Simulation summary

Crystal, Symmetry, Functional, Remark, Calculated bandgap [eV], experimental value
hexagonal Dy2O3, -, HSE06 hybrid DFT, 4f levels left out, 5.8, Dy2O3 (Ia-3): band gap = 4.9 eV
tetragonal SrSnO3, -, r²SCANh, -, 3.5, "SrSnO3 (perovskite, Pnma): optical gap = 4.06 eV"
RbTcO4, "Pbcn, #60", HSE06 hybrid DFT, -, 4.9, -
LiBa2Sr2BiTe3, "P63/mmc, #194", r²SCAN+rVV10, -, 1.0, -